compound & symmetry & method & result \\
\hline
Mg2RhPt5 intermetallic & Pbam & r2SCAN meta-GGA & imaginary part of the interband dielectric function at 3 eV 11; imaginary part of the interband dielectric function at 5 eV 4.7 \\
NbVW2 intermetallic & Immm & r2SCAN meta-GGA & imaginary part of the interband dielectric function at 3 eV 20; imaginary part of the interband dielectric function at 5 eV 21 \\
BaAsF & C2/m & r²SCAN+rVV10 & imaginary part of the interband dielectric function at 0.5 eV 1.5; imaginary part of the interband dielectric function at 0.75 eV 3.1; imaginary part of the interband dielectric function at 1 eV 5.7; imaginary part of the interband dielectric function at 1.25 eV 6.3; imaginary part of the interband dielectric function at 1.5 eV 7.7; imaginary part of the interband dielectric function at 2 eV 7.6 \\
strontium nickel copper silicide SrNiCuSi & P-3m1 & r2SCAN meta-GGA & imaginary part of the interband dielectric function at 3 eV 7.3; imaginary part of the interband dielectric function at 5 eV 5.1 \\